Computed values

Calculations on HgGa$_{2}$Se$_{4}$ in P$\bar{4}$2m with DFT-HSE06 yield a lattice constant a of 5.517 Å, a lattice parameter c of 6.049 Å, a volumetric mass density of 5.915 g/cm^3 and an average nearest-neighbour interatomic distance of 2.469 Å. In experiments on HgGa2Se4 (defect chalcopyrite, I-4), the density is 6.18 g/cm³.

Calculations on Be$_{2}$Sn$_{2}$PAs$_{3}$ in C2 with DSH yield a theoretical energy band gap of 1.44 eV.

With r2SCAN-L, we obtain for MgCd$_{2}$HgSeTe$_{3}$ in Cm a ΔE$_{f}$ of -0.57 eV/atom.

With DFT-r2SCAN, we obtain for TiCuB in Cmcm (-0.75% biaxial strain in the (001) plane) an atomic volume of 10.7 Å³ per atom.

Calculations on Mg$_{2}$HgZnTe$_{4}$ in I$\bar{4}$2m with DFT-PBEsol yield a hole effective mass m$_{h}$* harmonically averaged over directions of 0.227 mₑ, a Voigt–Reuss–Hill shear modulus of 14.31 GPa, a modulus of elasticity (Hill average) of 38.40 GPa, a single-crystal elastic constant C11 of 52.25 GPa, a single-crystal elastic constant C12 of 35.08 GPa and a single-crystal elastic constant C13 of 34.23 GPa.

With DFT-PBEsol, we obtain for Rb$_{2}$K$_{3}$AgO$_{2}$Te in Pmm2 a ΔE$_{f}$ of -1.00 eV/atom.

With SevenNet-0 (machine-learned potential), we obtain for GeSi$_{3}$C$_{3}$Sn in Cm a lowest optical-branch frequency at the BZ center (negative for an imaginary mode) of 130.2 cm⁻¹.

Calculations on Hf$_{3}$BN$_{2}$ in Immm with DFT-PBEsol yield an atomic volume of 12.1 Å³ per atom.